DFT results

RPBE//r2SCAN+rVV10 gives the etch step (*O)SiF3 + HF(g) + NH3(g) → *OH + NH3(g) + SiF4(g) (HF breaking the last Si-O back bond, with NH3 as the proton's relay; once the site has reacted with 1 HF) on α-quartz SiO₂(0001) surface with 9.7 F atoms/nm² (simulation box with 1.44 nm² in-plane area) (remark: not checked against measurements) an energy change on co-adsorbing the two unreacted molecules (negative means bound) of -0.41 eV, an overall reaction energy (isolated reactants to isolated products) of -0.73 eV, a reaction energy from separated reactants to adsorbed products of -0.75 eV and a ΔE_des for removal of both gas-phase products of 0.02 eV.